β-calcium tetraborate(110) slab by r²SCAN -> surface energy per unit area 1.03 J m⁻²
BaCrS$_{3}$(100) slab in Immm, orthorhombic by r²SCAN -> surface energy per unit area 0.24 J m⁻²
strontium difluoride(101) slab in P4/nmm, tetragonal by r²SCAN -> surface energy per unit area 0.44 J m⁻²; vs expt.: SrF2 (fluorite, Fm-3m): surface energy = 0.26 J/m² (controlled cleavage)
AsBrMg$_{2}$(101) slab in I$\bar{4}$2d, tetragonal by r²SCAN (remark: perhaps lowered by a distortion) -> surface energy per unit area 0.48 J m⁻²
PtSiZn(331) slab in F$\bar{4}$3m, cubic by r²SCAN -> surface energy per unit area 1.13 J m⁻²
As$_{4}$CdGeIn$_{2}$(100) slab in P$\bar{4}$2m, tetragonal by r2SCAN+rVV10 -> surface energy per unit area 0.77 J m⁻²
α-chromic oxide(0001) slab by r2SCAN+U -> surface energy per unit area 1.91 J m⁻²
Mo$_{4}$N$_{8}$NbZr$_{3}$(104) slab in Pm, monoclinic by r²SCAN -> surface energy per unit area 2.07 J m⁻²